Computed values

HSE06 run on tetragonal Zn2HgS2Te [I-4m2], at p = 6 GPa finished: calculated minimum vertical band gap = 1.544 eV, directionally averaged hole effective mass (harmonic mean) = 0.266 m₀
MS-B86bl run on monoclinic NiSi2 [C2/m], using the PtSi2 cell parameters finished: density of electronic states g(E) within roughly 0.2 eV on either side of the Fermi level = 0.315 states/eV per atom
optB88-vdW run on rhombohedral COS [R3m], at p = 1.5 GPa finished: cell volume per atom = 18.0 Å³/atom
MS-PBEl run on orthorhombic Ag2GeTe3 [Cmc21] (remark: doubtful: the gap is so narrow that the bands may be crossed or inverted) finished: calculated band-gap energy = 0.14 eV [experiment: Ag2GeTe3 (phase not stated): band gap 0.25 eV (thermal gap, transport)]
PET-OMat-S (machine-learned potential) run on rhombohedral LaPdCuZn [R3m] finished: cell volume per atom = 20.4 Å³/atom
PBEsol run on La3Ni2S6 [I4/mmm], +1.2% biaxial strain in the (001) plane finished: calculated band-gap energy = 0.00 eV
HSE06 run on monoclinic Cs2CaMn2Te4 [C2/m], +0.8% isotropic strain within the (010) plane finished: magnetic moment per atom = 0.00 μB/atom
PBEsol run on tetragonal Pu3Sn [P4mm], +1.5% isotropic strain within the (100) plane finished: magnetic moment per atom = 0.00 μB/atom